First-principles data

binary-encounter-Bethe (BEB) theory on G0W0 levels//ωB97X-D3(BJ) run on gaseous HfH(NMe2), name: (dimethylamido)hydridohafnium (remark: not checked against measurements; the spin-orbit correction may lower a closed shell slightly too much) finished: electron-impact TICS at 50 eV = 15.2 Å², electron-impact TICS at 70 eV = 15.4 Å², electron-impact TICS at 100 eV = 14.5 Å², electron-impact TICS at 200 eV = 11.1 Å², electron-impact TICS at 500 eV = 6.35 Å², electron-impact TICS at 1000 eV = 3.82 Å²
binary-encounter-Bethe (BEB) theory on G0W0 levels//ωB97X-D3(BJ) run on gaseous GeCl(NMe2)2, name: chlorobis(dimethylamido)germanium (remark: not checked against measurements) finished: electron-impact TICS at 50 eV = 23.4 Å², electron-impact TICS at 70 eV = 24.4 Å², electron-impact TICS at 100 eV = 23.5 Å², electron-impact TICS at 200 eV = 18.3 Å², electron-impact TICS at 500 eV = 10.6 Å², electron-impact TICS at 1000 eV = 6.35 Å²
binary-encounter-Bethe (BEB) theory on G0W0 levels//ωB97X-D3(BJ) run on gaseous Pt(MeCp)Me2, name: dimethyl(methylcyclopentadienyl)platinum (remark: not checked against measurements) finished: electron-impact TICS at 50 eV = 28.6 Å², electron-impact TICS at 70 eV = 29.8 Å², electron-impact TICS at 100 eV = 28.8 Å², electron-impact TICS at 200 eV = 22.6 Å², electron-impact TICS at 500 eV = 13.2 Å², electron-impact TICS at 1000 eV = 7.98 Å²
binary-encounter-Bethe (BEB) theory on G0W0 levels//ωB97X-D3(BJ) run on gaseous Rh(acac)(C2H4)2, name: (acetylacetonato)bis(ethylene)rhodium (remark: not checked against measurements) finished: electron-impact TICS at 50 eV = 33.7 Å², electron-impact TICS at 70 eV = 35.7 Å², electron-impact TICS at 100 eV = 34.9 Å², electron-impact TICS at 200 eV = 28.0 Å², electron-impact TICS at 500 eV = 16.6 Å², electron-impact TICS at 1000 eV = 10.1 Å²
binary-encounter-Bethe (BEB) theory on G0W0 levels//ωB97X-D3(BJ) run on gaseous Ag(CO), name: carbonylsilver (remark: not checked against measurements) finished: electron-impact TICS at 50 eV = 8.60 Å², electron-impact TICS at 70 eV = 9.13 Å², electron-impact TICS at 100 eV = 9.08 Å², electron-impact TICS at 200 eV = 7.63 Å², electron-impact TICS at 500 eV = 4.76 Å², electron-impact TICS at 1000 eV = 2.96 Å²
binary-encounter-Bethe (BEB) theory on G0W0 levels//ωB97X-D3(BJ) run on gaseous Sc(OMe), name: methoxoscandium (remark: not checked against measurements) finished: electron-impact TICS at 50 eV = 10.0 Å², electron-impact TICS at 70 eV = 10.2 Å², electron-impact TICS at 100 eV = 9.71 Å², electron-impact TICS at 200 eV = 7.59 Å², electron-impact TICS at 500 eV = 4.45 Å², electron-impact TICS at 1000 eV = 2.70 Å²